Simulation summary

formula	space group	method	result
Pt2Hg2CuO6	C2/m	r2SCAN meta-GGA	Cu-projected spin moment magnitude from a calculation with spin-orbit coupling 0.92 Bohr magnetons; O-projected spin moment magnitude from a calculation with spin-orbit coupling 0.15 Bohr magnetons
CeCr2IO8	Cmmm	r2SCAN meta-GGA	Cr-projected spin moment magnitude from a calculation with spin-orbit coupling 2.37 Bohr magnetons
PaHSe	P-6m2	r2SCAN meta-GGA	Pa-projected spin moment magnitude from a calculation with spin-orbit coupling 0.89 Bohr magnetons
WAl2NaO6	C2/c	r2SCAN+U	W-projected spin moment magnitude from a calculation with spin-orbit coupling 0.41 Bohr magnetons
Pu3ScK4O12	Im-3m	r2SCAN meta-GGA	O-projected spin moment magnitude from a calculation with spin-orbit coupling 0.09 Bohr magnetons; total spin magnetic moment with spin-orbit coupling 6.60 μB per formula unit
Sn3La5	P6_3/mcm	r2SCAN meta-GGA	La-projected spin moment magnitude from a calculation with spin-orbit coupling 0.24 Bohr magnetons; total spin magnetic moment with spin-orbit coupling 2.79 μB per formula unit
Np3LaNa4Se8	R-3m	r2SCAN+rVV10	Np-projected spin moment magnitude from a calculation with spin-orbit coupling 3.59 Bohr magnetons; total spin magnetic moment with spin-orbit coupling 11.61 μB per formula unit
KPuS2O8	P-1	r2SCAN meta-GGA	Pu-projected spin moment magnitude from a calculation with spin-orbit coupling 4.36 Bohr magnetons; total spin magnetic moment with spin-orbit coupling 4.85 μB per formula unit
MnSb3(PO4)4	Pm	r2SCAN+U	Mn-projected spin moment magnitude from a calculation with spin-orbit coupling 3.62 Bohr magnetons; total spin magnetic moment with spin-orbit coupling 4.16 μB per formula unit
Na4Mn3PaSe8	R-3m	r2SCAN meta-GGA	Mn-projected spin moment magnitude from a calculation with spin-orbit coupling 4.29 Bohr magnetons; Pa-projected spin moment magnitude from a calculation with spin-orbit coupling 0.17 Bohr magnetons; total spin magnetic moment with spin-orbit coupling 13.99 μB per formula unit
MnPt12Ga3	P4/mmm	r2SCAN meta-GGA	Mn-projected spin moment magnitude from a calculation with spin-orbit coupling 4.06 Bohr magnetons
NpTi4S8	R-3m	r2SCAN meta-GGA	Np-projected spin moment magnitude from a calculation with spin-orbit coupling 3.35 Bohr magnetons